First-principles data

crystal	symmetry	system	functional	remark	energy of substitution [eV]
Ga3AlAs4	Pmm2	Zn substituting for Al, 1 in 4	PBE+D3(BJ)	doubtful: it includes the strain energy of another functional's geometry	0.91
ordered Hf₀.₅Zr₀.₅N	Pm	B_N (site 1 of 6), 1-in-12 replacement	PBEsol	-	2.31
ordered BiSbSe₁.₅Te₁.₅	P1̄	I_Se (3-fold site), 1-in-9 replacement	PET-OMAD-S (machine-learned potential)	-	-0.02
Al₃SbAs₂	Imm2	Se_Sb, 1-in-5 replacement	revPBE+D3(BJ)	doubtful: it includes the strain energy of another functional's geometry	-0.29
Se (elemental selenium)	P3₁21	P_Se, 1-in-27 replacement	PBE+D3	doubtful: it includes the strain energy of another functional's geometry	0.55
In₄PN₃	P4̄3m	Ge_P, 1-in-4 replacement	SCAN	doubtful: it includes the strain energy of another functional's geometry	2.37
thortveitite-type cadmium pyrovanadate	-	N_O (site 1 of 3), 1-in-21 replacement	PBE	-	4.80
tetragonal strontium titanium trioxide	I4/mcm	Sc_Ti, 1-in-8 replacement	PBEsol	-	1.77